Calculated properties

## Mn substituting for Ru at the Σ5 (310)[001] symmetric tilt grain boundary in CsCl-type RuAl, substituting on the most open Ru site, one solute atom per 0.84 nm²
r²SCAN results
remark: not checked against measurements
segregation energy from a substitutional site in bulk RuAl (negative if bound): -0.40 eV